{"compound": "CsUF6", "space_group": "R-3", "method": "HISS", "compression modulus [GPa]": 8}
{"compound": "half-Heusler ZrNiSn", "space_group": "F-43m", "method": "DFT (PBEsol)", "lowest ω_opt(Γ) (< 0 if imaginary) [cm-1]": 198.8, "double refraction (n_e − n_o)": 0.000}
{"compound": "MgAgAlSe3", "space_group": "Cm", "method": "PET-OMat-S+D3(BJ) (machine-learned potential)", "compression modulus [GPa]": 55}
{"compound": "V3Hf3GeSi2", "space_group": "P-62m", "method": "r2SCAN meta-GGA", "calculated band-gap energy [eV]": 0.00}
{"compound": "C18H10Cl2", "space_group": "P-1", "system": "at 4 GPa", "method": "r2SCAN+rVV10", "reciprocal of the direction-averaged inverse hole effective mass [m0]": 1.881}
{"compound": "ordered TiS0.5Se1.5", "space_group": "P2/m", "method": "rVV10", "energy relative to the ordered Pmm2 structure [meV atom⁻¹]": -7.138}
{"compound": "C2HCl5", "space_group": "P2_1/c", "method": "r2SCAN meta-GGA", "remark": "doubtful: it includes the strain energy of another functional's geometry", "E_form [eV/atom]": -0.29}
{"compound": "MnNiSn", "space_group": "F-43m", "method": "r2SCAN meta-GGA", "second-order elastic constant C12 [GPa]": 71.83, "second-order elastic constant C44 [GPa]": 45.11, "maximum local spin moment [Bohr magnetons]": 3.889, "polycrystalline Poisson's ratio ν (Hill average)": 0.307, "longitudinal acoustic velocity (polycrystalline average) [km/s]": 4.653, "polycrystalline transverse sound velocity [km/s]": 2.456}
{"compound": "TlPbCl3", "space_group": "Pnma", "method": "DFT (PBEsol)", "calculated band-gap energy [eV]": 2.60}
{"compound": "FeIr2Rh", "space_group": "I-4m2", "method": "SevenNet-l3i5 (machine-learned potential)", "atomic volume [Å³/atom]": 13.7}
{"compound": "ordered ScSi0.25Ge0.75", "space_group": "Cm", "method": "DFT (PBEsol)", "Debye temperature (elastic) [K]": 464.5}
{"compound": "Sr2CdGeN", "space_group": "P2_1/m", "method": "HSE06 hybrid DFT", "calculated band-gap energy [eV]": 0.00}
{"compound": "Zr8W", "space_group": "I4/mmm", "method": "DFT (PBEsol)", "atomic volume [Å³/atom]": 21.2}
{"compound": "Sn2BiNbO6", "space_group": "R3", "system": "+1.5% uniaxial strain along [11-20]", "method": "GW (G0W0 from r2SCAN)", "calculated band-gap energy [eV]": 3.03}
{"compound": "WAl5", "space_group": "R32", "system": "+2% biaxial strain in the (10-10) plane", "method": "DFT (PBEsol)", "density of electronic states g(E) within roughly 0.2 eV on either side of the Fermi level [states/eV per atom]": 0.279, "energy relative to the unstrained structure [meV atom⁻¹]": 10.65, "mean in-plane normal stress in the tension-positive convention [GPa]": 5.624}
{"compound": "VSnS3Se", "space_group": "Pm", "method": "r2SCAN+rVV10", "total magnetic moment per atom [μ_B/atom]": 0.17}